Computed values

We ran PBEsol on CaCo₂As₂(101) surface (#139) (7.4 Å slab) and found that its average DOS within approximately ±0.2 eV of the Fermi level is 0.611 states/eV per atom and its largest local magnetic moment (spin contribution) is 0.000 Bohr magnetons. We ran PBEsol on Hf2MnAs2 (Cm) and found that its crystal density is 10.90 g/cm^3, its avg. NN distance rNN is 2.553 angstrom, its unit-cell edge length a is 13.02 angstrom, its unit-cell parameter b is 3.640 angstrom, its unit cell dimension c is 9.540 angstrom and its conventional-cell β is 130.8 deg. We ran r2SCAN on Au₂O₃(010) surface (#43) (9.6 Å slab) and found that its avg. NN distance rNN is 1.976 angstrom, its height difference between the highest and lowest nuclei in the film is 8.431 angstrom and its closest atom–atom distance is 1.948 angstrom. We ran PBEsol on a neutral Li vacancy (site 2 of 2) in Li2TaNbO6 (R3) (40-atom cell) and found that its total magnetic moment per cell is 0.999 Bohr magnetons and its largest local magnetic moment (spin contribution) is 0.110 Bohr magnetons. When α-MoSi₂(001) surface (#139) (15.7 Å slab) is calculated with PBE, the avg. NN distance rNN is 2.572 angstrom, the height difference between the highest and lowest nuclei in the film is 14.21 angstrom and the closest atom–atom distance is 2.514 angstrom. When GaAlSb₂(010) surface (#8) (5.5 Å slab) is calculated with PBE, the surface energy σ is 0.16 J/m². When the (010) surface of TiPdSi2 (P21/m) (7.0 Å film) is calculated with PBE+rVV10L, the average DOS within approximately ±0.2 eV of the Fermi level is 0.615 states/eV per atom. We ran PBEsol on MgBC(11-20) surface (#187) (7.1 Å slab) and found that its avg. NN distance rNN is 1.860 angstrom, its height difference between the highest and lowest nuclei in the film is 6.856 angstrom and its closest atom–atom distance is 1.535 angstrom. When a neutral Ir antisite on the Sc site (Ir_Sc) in C15 ScIr₂ (Ir-rich limit, 24-atom supercell) is calculated with PBEsol, the defect formation enthalpy ΔHf is 1.55 eV. We ran WC on a neutral vacancy on the S sublattice (V_S) in LiCrSSe (#160) (supercell of 28 atoms) and found that its calculated widest band gap in the vicinity of the Fermi level is 0.444 eV and its calculated energy gap between occupied and unoccupied states is 0.000 eV. When a neutral Ir antisite on the Rh site (Ir_Rh) in RhIrO₄ (#65) (supercell of 24 atoms) is calculated with PBE, the average outward relaxation of the first-neighbor shell around the defect is -0.007 angstrom and the largest host-atom relaxation distance is 0.012 angstrom. When a (001) film of MgZnO₂ (slab thickness ca. 9 Å, Miller indices {100} in the underlying cubic lattice, Cu substitution at the outermost Zn positions) is calculated with PBE, the avg. NN distance rNN is 2.117 angstrom, the height difference Δz between the highest and lowest atoms is 6.599 angstrom and the substituent–host NN distance in the slab is 2.142 angstrom. When MgZn₅S₃Te₃ (#157) is calculated with vdW-DF-C09, the ΔHf is -0.63 eV/atom. We ran vdW-DF-cx on a sheet of O1-CoO2 (P-3m1) (2 layers) and found that its net magnetization is 0.24 μB/atom. We ran PBEsol+D3(BJ) on a sheet of InTe (#160) (3L) (remark: doubtful) and found that its electron effective mass m* is 0.11 mₑ. When a sheet of WMoS₄ (#8) (1-layer-thick film) is calculated with PBE+D3(BJ), the energy of cleavage is 0.54 J/m². When Ti₃Se₄ (#176) is calculated with GFN1-xTB (tight binding) (remark: doubtful: it relaxed to a cell whose proportions differ from the given one's by over 8%), the average DOS within approximately ±0.4 eV of the Fermi level is 2.363 states/eV per atom. When Nb₆SiC₂N₃ (#38) is calculated with r2SCAN+rVV10, the average DOS within approximately ±0.4 eV of the Fermi level is 0.482 states/eV per atom. As measured, SnS2 (P-3m1) has an ionisation energy of 6.54 eV. We ran PBE+D3(BJ) on a sheet of 2H-SnS2 (P-3m1) (2 layers) and found that its ionization energy is 6.72 eV. We ran r2SCAN on F substituting for O (next to 1 Si) in sillimanite (Al2SiO5) (Pnma) (1 in 20) and found that its substitution energy is 4.26 eV. We ran r2SCAN on a neutral N vacancy (next to 3 Ge and 1 Si) in Ge3Si3N8 (R-3m) (28-atom cell) and found that its average outward relaxation of the first-neighbor shell around the defect is 0.002 angstrom and its largest host-atom relaxation distance is 0.030 angstrom. When the (11-20) surface of GaAlAsSb (P3m1) (4.2 Å film) is calculated with PBEsol (remark: doubtful), the closest atom–atom distance is 2.411 angstrom. When substitutional Mg (Mg_Ti) in α-Ti (Mg doping level: 4.17%) is calculated with PBE, the average DOS within approximately ±0.4 eV of the Fermi level is 1.252 states/eV per atom. When NbWMoS₆ (#8) is calculated with PBE+D3(BJ), the unit-cell edge length a is 11.88 angstrom, the unit-cell parameter b is 3.208 angstrom, the unit cell dimension c is 9.461 angstrom, the crystal density is 5.966 g/cm^3, the avg. NN distance rNN is 2.410 angstrom and the conventional-cell β is 119.3 deg.